DFT results

Within HSEsol, MoV2Ge2 [#127] (biaxially strained by +1% in the (110) plane) is found to have a density of states within about 0.2 eV of the Fermi level of 0.530 states/eV per atom, an energy relative to the unstrained cell of 3.239 meV/atom and a mean in-plane stress, positive in tension of 3.629 GPa.
Zn5NiTi2 [#139] (biaxially strained by +1% in the (110) plane) was studied in DFT (PBEsol), where its density of states within about 0.2 eV of the Fermi level equals 0.658 states/eV per atom, its energy relative to the unstrained cell equals 0.921 meV/atom and its mean in-plane stress, positive in tension equals 1.222 GPa.
Ag5ScAs [#123] (biaxially strained by -1% in the (001) plane) was studied in hybrid DFT (HSE06), where its density of states within about 0.2 eV of the Fermi level equals 0.370 states/eV per atom, its energy relative to the unstrained cell equals 1.091 meV/atom and its mean in-plane stress, positive in tension equals -0.841 GPa.
SnIn3 [#194] was studied in LDA (VWN) (remark: doubtful), where its density of states within about 0.2 eV of the Fermi level equals 0.481 states/eV per atom.
PtCo3Fe2 [#164] was studied in DFT (PBEsol), where its density of states within about 0.2 eV of the Fermi level equals 0.874 states/eV per atom, its spin polarisation near the Fermi level equals -51.41 % and its largest spin moment on one atom equals 2.648 μB.
Pd2Ge [#194] was studied in SCAN+rVV10, where its density of states within about 0.2 eV of the Fermi level equals 0.478 states/eV per atom.
Within hybrid DFT (HSE06), ScTiNi2 [P4/mmm] is found to have a density of states within about 0.2 eV of the Fermi level of 0.573 states/eV per atom and a mean Fermi velocity of 5.601 10⁵ m/s.
AlPd2Ta [#194] was studied in MS-B86bl, where its density of states within about 0.2 eV of the Fermi level equals 0.600 states/eV per atom.
Within DFT (PBEsol), Pd6MnHf [#123] is found to have a density of states within about 0.2 eV of the Fermi level of 0.682 states/eV per atom, a spin polarisation near the Fermi level of 17.92 %, a largest spin moment on one atom of 3.842 μB, a magnetocrystalline anisotropy (positive for an easy axis) of -0.007 meV/atom, a magnetocrystalline anisotropy per volume (positive for an easy axis) of -0.078 MJ/m³ and an orbital moment of the most magnetic element of 0.017 μB.
Within hybrid DFT (HSE06), ZrCo3B2 [P6/mmm] is found to have a density of states within about 0.2 eV of the Fermi level of 0.344 states/eV per atom.
Within revTPSS, η-Sn4Au [#68] ([001], [100] shear strain component = +3.6%) is found to have a density of states within about 0.2 eV of the Fermi level of 0.448 states/eV per atom.
ZnIr3Cr2 [#123] was studied in WC, where its density of states within about 0.2 eV of the Fermi level equals 0.778 states/eV per atom.